When an antiparallel bilayer of SnS2 on GaS midway between AbbA BaC and AbbA CbA stacking (sites labeled bottom to top, uppercase for anions and lowercase for cations, strained to the same lattice parameter) is calculated with rev-vdW-DF2 (remark: not checked against measurements; sensitive to the choice of valence shells), the total energy relative to the AbbA BaC-stacked bilayer is 13.51 meV per unit cell and the vertical distance between the nearest atomic planes of adjacent layers is 3.163 angstrom. We ran r²SCAN-D4/SMD//B3LYP-D4 on the aqueous-phase reaction of F⁻ with the tin silicate model cluster Si(OH)3–OSn(OH)3 that breaks the Si–O bond (3 extra explicit H2O, [etchant] = 1 M, associative pathway) (remark: this method missed its lab check; includes the metal's uptake of water; the metal may hold too few waters; forms with a further bridge, which can be much lower, were left out) and found that its ΔG(separated reactants → product complex) at 25 °C is -58.1 kJ/mol. When a Zn atom (with a share of the trapped electrons; neighbours O at 1.95, 1.97 and 2.01 Å; nearest metal Ga at 2.56 Å; 1.66 Å from the defect) at an O vacancy (charge 0; the missing O was bonded to 1 In, 1 Ga and 2 Zn; nearest metals Zn at 1.7 Å, Zn at 1.7 Å, Ga at 1.7 Å, In at 2.4 Å and In at 3.4 Å) in amorphous InGaZnO4 quenched at 270 K/ps is calculated with r2SCAN (remark: such values missed their lab check; a learned potential made the glass; includes a lasting rearrangement of the glass), the ⁶⁷Zn quadrupolar coupling constant C_Q is -9.9 MHz and the η (EFG) is 0.49. When an isolated system of one neutral vanadium atom and one neutral barium atom (b = 0 trajectory on the lowest electronic state found, as a function of relative translational energy) is calculated with scalar-relativistic LDA (remark: not checked against measurements), the internuclear separation at closest approach for E = 1 eV is 1.920 angstrom, the internuclear separation at closest approach for E = 3 eV is 1.811 angstrom, the internuclear separation at closest approach for E = 10 eV is 1.615 angstrom, the internuclear separation at closest approach for E = 30 eV is 1.388 angstrom, the internuclear separation at closest approach for E = 100 eV is 1.109 angstrom and the internuclear separation at closest approach for E = 300 eV is 0.861 angstrom. When CHC/δ-Ni2Si(100) (Ni-terminated, axes b < a < c) is calculated with rev-vdW-DF2, the Bader charge on the adsorbate (net) is -0.49 e, the change in work function due to adsorption of one adsorbate per 1.05 nm² is -0.07 eV and the highest harmonic vibrational frequency of the adsorbate is 3192 cm⁻¹. We ran r²SCAN+rVV10 on the reaction GeCl4(g) → GeCl3* + Cl* (dissociative adsorption) at neighbouring atoms of two dimers in one row (bare Ge and bare Ge) on otherwise H-terminated Si(001)-(2×1) (2.36 nm² slab cell) (remark: this method missed its lab check on barriers; a lower path may exist) and found that its barrier height referenced to the adsorbed state is 0.18 eV, its relative energy of the transition state (zero = separated reactants) is -0.19 eV, its backward reaction barrier is 2.48 eV and its ΔE‡_overall, largest rise from any state to a subsequent one is 0.18 eV. We ran r²SCAN ΔSCF on r²SCAN+rVV10 geometries on a C atom (in C3H9Si; bonded to 3 H and Si; one of 3 alike) of the adsorbed product of the step SiMe3(NMe2) → SiMe3* + NMe2* on clean (100)-oriented MgO surface (0.71 nm⁻² coverage) (remark: not checked against measurements; the product may have lower forms) and found that its C 1s CLS (reference: C bonded to 3 H and 1 Si in gaseous TMSDMA) is -1.25 eV, its initial-state C 1s binding-energy shift vs. C bound to 3 H and Si in gas-phase (dimethylamino)trimethylsilane (DMATMS) is -0.21 eV and its ΔBE_FS(C 1s) (final-state term, vs C bonded to 3 H and Si in gas-phase Me3SiNMe2) is -1.04 eV. When In in place of one Pd atom in the top plane of the Pd(111) surface is calculated with rev-vdW-DF2 (remark: this method missed its lab check on pure metals), the ΔE_sub (In from InH3(g) − 3/2 H2(g), Pd to Pd(s)) is -4.41 eV and the E_seg (vs. equivalent site 4.5 Å deep, negative when this site is preferred) is -0.38 eV. We ran r²SCAN with HSE06 band edges on a substitutional Cl atom in silicon (μi = μi(pure element) for every species) (remark: not checked against measurements) and found that its formation energy (EF = Eg/2) is 2.48 eV and its q minimizing the formation energy E_f(q) at EF = Eg/2 above the VBM is 1 e. We ran RPBE//rev-vdW-DF2 on the reaction Rh(acac)(CO)2* + O* → Rh(CO)2* + CH3C(O)2CHC(CH3)O* on Rh(111) precovered with 5.1 O per nm² (1.57 nm² cell, acac: acetylacetonate) (remark: the barrier may be too low, as DFT didn't follow the whole path; DFT didn't follow the whole path) and found that its activation energy relative to the separately adsorbed reactants is 1.80 eV. When a Zn atom (bonded to 4 O; 3.77 Å from the defect) at interstitial H (charge -1; as H on metal; nearest metals Zn at 1.7 Å, Zn at 1.8 Å, Zn at 2.7 Å, Zn at 3.1 Å and Zn at 3.2 Å) in amorphous In-Ga-Zn oxide (In:Ga:Zn = 5:1:6) is calculated with r2SCAN (remark: not checked against measurements; a learned potential made the glass; usually not the lowest form at this charge; without the cell's charged background, about 0.2 eV higher per unit of positive charge; with the core hole its sign may differ), the initial-state Zn 1s core-level binding energy shift relative to the Zn average in the defect-free film is -0.25 eV and the initial-state ΔBE(Zn 1s) vs. the same atom without the defect is -0.02 eV. We ran HSE06 on r²SCAN geometries on an In atom (bonded to 5 O at 2.08 to 2.24 Å) (the higher in coupling of 2 such) in amorphous indium zinc oxide with an atomic In:Zn ratio of 5:1 (undefected host, quenched structure no. 2) (remark: such values missed their lab check, which had only other elements; a learned potential made the glass) and found that its nuclear quadrupole interaction constant C_Q(¹¹⁵In) is 302 MHz. We ran a mean-field microkinetic model on rev-vdW-DF2 (worse than guessing on published processes) on Ru thermal ALD on Ru(0001) with RuH2(PF3)4 as the precursor and HCOOH as the co-reactant (doses: 10 Pa for 2 s then 100 Pa for 10 s, with 5 s purges) (remark: this model missed its lab check; unlimited, CVD-like growth from an endless supply of gas) and found that its net Ru GPC at 300 °C is 0.29 atoms/nm² and its net Ru GPC at 400 °C is 0.41 atoms/nm². We ran r²SCAN+rVV10 on Si-doped polar orthorhombic Hf0.5Zr0.5O2 (Pca2₁) with Si on 9.38% of cation sites (cell and ions relaxed to zero stress, single Zr15Hf14Si3O64 SQS cell, single-domain state, 1 along the long axis, 3 along P measured from the fluorite phase) (remark: not checked against measurements; functionals disagree widely) and found that its stress-form piezoelectric constant (e33) is -3.33 C/m2. We ran r²SCAN+rVV10 on the etch step *MoF4 + *F → MoF5(g) (the Mo is an adatom, and takes F from the terrace) on Mo(110) with 3.6 F/nm² on the terrace (lateral cell area of 1.12 nm²) (remark: not checked against measurements; the open-shell product is less sure) and found that its ΔE_rxn (to separated products) is 5.54 eV and its reaction energy of the product desorption step is 4.74 eV. When H2 adsorbed on CH3-terminated a-SiO2 (a proxy for SiOCH, with Si-CH3 and OH coverages of 2.8 and 1.4 nm⁻², respectively) holding the species formed in O-H* + MoF6 → O-MoF5* + HF (lateral cell area: 1.45 nm²) is calculated with transition-state theory on rev-vdW-DF2//r²SCAN+rVV10 (remark: not checked against measurements; one patch of a glass that a learned potential made; the slab may have a lower form), the Arrhenius activation energy of molecular desorption at 250 °C is 0.02 eV, the 150 °C rate constant for desorption as the intact molecule, as log10(k/s⁻¹) is 12.1, the 250 °C rate constant for desorption as the intact molecule, as log10(k/s⁻¹) is 12.2, the 350 °C rate constant for desorption as the intact molecule, as log10(k/s⁻¹) is 12.2 and the 450 °C rate constant for desorption as the intact molecule, as log10(k/s⁻¹) is 12.2.